We ran GGA-PBEsol on the band of the Hf-O stretch of OH bonded to Hf (mixed with the motion of the slab's own bonds; the highest in wavenumber of 3 such; one mode per cell) at the reacting site before the step Hf-O-H* + TiCl4 → Hf-O-TiCl3* + HCl (earlier: HfCl4 binds at O-H and loses Cl as HCl, then H2O replaces the grafted group's Cl with OH, releasing HCl (three times)) on (101) surface of α-cristobalite SiO₂ with 4.9 Q³ silanols/nm² (1.6 nm² surface cell) and found that its average length of the bonds undergoing the stretching vibration is 1.915 Å.